Simulation summary

| Compound | Space group | Case | Method | Remark | Result |
|---|---|---|---|---|---|
| monoclinic Ta2CrS5Se | Cm | two-dimensional (2D) nanosheet, 1 layer thick | HSE06+D3(BJ) | doubtful: it includes the strain energy of another functional's geometry | formation energy -0.93 eV per atom |
| orthorhombic SrWO4 | Cmc21 | (110)-oriented surface, 11.2 Å thick layer | hybrid DFT (HSE06) | - | electron affinity 2.39 eV |
| vacancy-ordered double perovskite Cs2PtI6 | - | Ba incorporated on the Cs sublattice (BaCs), 12.5% Ba substitution | DFT (r2SCAN) | - | a-axis length 11.44 Å; ⟨d⟩ from the doped site to its 12 NNs 3.906 Å; volume change per atom -3.209 % |
| tetragonal Zr2PdAl2 | P4/mbm | (100)-oriented surface, 19.4 Å thick layer | DFT (LDA) | doubtful: it includes the strain energy of another functional's geometry | surface energy 2.09 J/m2 |
| orthorhombic Ga5P2Sb3 | Imm2 | - | DFT (PBEsol) | without LO-TO splitting | maximum zone-center phonon frequency (no LO-TO splitting) 353 cm-1 |
| CdHg3SeTe3 | Amm2 | - | vdW-DF2 | - | calculated ε(lowest unoccupied) − ε(highest occupied) 0.000 eV |
| cubic PtCuAl2 | Fm-3m | neutral vacant Pt site (VPt), supercell of 32 atoms | DFT (PBEsol) | - | N(E) within ~0.4 eV of E_F 0.237 states/eV per atom |
| cubic Cs2KRhCl6 | Fm-3m | (110)-oriented surface, 7.4 Å thick layer | HISS+SOC | - | electron affinity 2.90 eV |
| In4GaN5 | Imm2 | (100) surface, 5.2 Å film | hybrid DFT (HSE06) | - | surface energy 1.54 J/m2 |
| monoclinic Bi2SSe2 | Cm | - | r²SCAN+D3(BJ)+SOC | doubtful: the gap is so narrow that the bands may be crossed or inverted | calculated E_g 0.12 eV |
| hexagonal ZrCu5 | P6/mmm | - | DFT (PBEsol) | - | N(E) within ~0.4 eV of E_F 0.701 states/eV per atom |
| tetragonal Hf2SiGe | P4/mmm | - | MS2 | doubtful: it includes the strain energy of another functional's geometry | excess enthalpy over a mechanical mixture of Fm-3m HfSi and Fm-3m HfGe 0.086 meV atom⁻¹ |
| trigonal Ir3Rh5Co8 | P3m1 | Fe incorporated on the Co sublattice (FeCo) (site 8 of 8), 4.17% Fe substitution | DFT (PBEsol) | - | a-axis length 2.624 Å; c-axis lattice parameter 33.17 Å; ⟨d⟩ from the doped site to its 12 NNs 2.578 Å; volume change per atom 0.130 % |
| tetragonal Mg5Au4Ge | P4/mmm | (101)-oriented surface, 9.5 Å thick layer | DFT (r2SCAN) | - | workfunction 3.77 eV |
| Y3Ge2Si2 | C2/m | (001) surface, 13.4 Å film | DFT (PBEsol) | - | N(E) within ~0.2 eV of E_F 0.462 states/eV per atom |
| tetragonal LiVN2 | I-42d | Sn incorporated on the vanadium sublattice (Sn_V), site fraction 1/10 | r²SCAN+D3(BJ) | - | total spin magnetic moment of the cell 1 μB; largest local spin magnetic moment μ_spin 0.074 μB |
| Ga2NP | Pmc21 | (110) surface, 6.1 Å film | hybrid DFT (HSE06) | - | calculated direct band gap 2.811 eV |
| RbAg3Te2 | C2/m | (110) surface, 13.0 Å film | DFT (PBEsol) | - | electron affinity 3.33 eV |
| PdCd | - | (110) film, about 11 Å thick | DFT (r2SCAN) | - | workfunction 4.19 eV |
| monoclinic SnSi3O8 | C2 | neutral vacant Si site (VSi) (site 1 of 2), supercell of 24 atoms | r²SCAN+rVV10 | - | total spin magnetic moment of the cell 4 μB; largest local spin magnetic moment μ_spin 0.805 μB |
| monoclinic ZnCdHg4Se2Te4 | C2 | - | DFT (r2SCAN) | - | calculated E_g 1.44 eV |
| orthorhombic MgCd2O3 | Cmc21 | Ag incorporated on the Cd sublattice (AgCd), site fraction 1/12 | DFT (r2SCAN) | - | total spin magnetic moment of the cell 1 μB; largest local spin magnetic moment μ_spin 0.386 μB |
| orthorhombic ZnSiN2 | Pna21 | Ag substituting for Zn, 1 in 8 | DFT (r2SCAN) | - | a-axis length 5.252 Å; b lattice parameter 6.332 Å; c-axis lattice parameter 5.032 Å; ⟨d⟩ from the doped site to its 4 NNs 2.221 Å; volume change per atom 1.780 % |
| hexagonal VRh3 | P63/mmc | (0001)-oriented surface, 10.7 Å thick layer | DFT (r2SCAN) | - | surface energy 2.52 J/m2 |
| ZrTi3Ge3Si5 | P2 | - | GAM | - | N(E) within ~0.4 eV of E_F 0.371 states/eV per atom |
| hexagonal Y6ZnTe2 | P-62m | S incorporated on the Te sublattice (STe), site fraction 1/6 | r²SCAN+SOC | - | N(E) within ~0.4 eV of E_F 1.150 states/eV per atom |
| L12 TaRh3 | Pm-3m | Nb substituting for Rh, 1 in 24 | hybrid DFT (HSE06) | - | N(E) within ~0.4 eV of E_F 0.412 states/eV per atom |
| orthorhombic Ca6Zn5Sn | Immm | - | DFT (r2SCAN) | - | cell volume per atom 25.1 Å^3/atom |
| tetragonal MnCo8 | I4/mmm | - | MEAM (force field) | - | elastic stiffness c44 99.93 GPa; polycrystalline Poisson's ratio ν (Hill average) 0.316; v_L (polycrystal) 5.856 km/s; transverse sound velocity v_t of the polycrystalline aggregate 3.037 km/s; Θ_D (elastic) 453.6 K |
| CsLi2Sb | Pmmn | (100) surface, 14.3 Å film | HISS+SOC | - | electron affinity 2.06 eV |
| Ca2MgO3 | Immm | P substituting for O (site 2 of 2), 1 in 15 | DFT (PBEsol) | - | ΔE_sub 6.98 eV |
| hexagonal Zr2NiP2 | P63/mmc | (11-20)-oriented surface, 5.6 Å thick layer | DFT (r2SCAN) | - | workfunction 4.02 eV |